SrTe3 [P-421m] by WC -> hole mass (harmonic mean over directions) 0.711 m_e, median energy of the optical transitions 2.111 eV
tetragonal PdRb2Br4Cl2 [I4/mmm] by r²SCAN+rVV10 (remark: doubtful) -> hole mass (harmonic mean over directions) 0.962 m_e